Calculated properties

Formula  Symmetry  Method  Electron-phonon coupling λ in r2SCAN
ScZr₃  Pm-3m  linear response in r2SCAN  1.37
AgIr₃O₈  C2/m  linear response in r2SCAN  0.27
Ti₃C₂Se  P-3m1  linear response in r2SCAN  0.26
Sr₂Pt₂Ag  Immm  linear response in r2SCAN  0.23
Fr₂Rb₂Se  R-3m  linear response in r2SCAN  0.19
NdBi2  Cmce  linear response in r2SCAN  0.35
Zr₂Nb₂In  P4/nmm  linear response in r2SCAN  1.13
MgZr₃  Pm-3m  linear response in r2SCAN  0.56